Crystal; Space group; System; Method; Surface energy [J/m2]
BaSrPb6; R-3m; (20-25) surface; r2SCAN meta-GGA; 0.4
Nd2ScSi2; P4/mbm; (310) surface; r2SCAN meta-GGA; 1.3
monoclinic TiMo5(31-1) surface; C2/m, No. 12; -; r2SCAN meta-GGA; 3.2
monoclinic FeCoB2(210) surface; P2_1/m, No. 11; -; r2SCAN meta-GGA; 2.1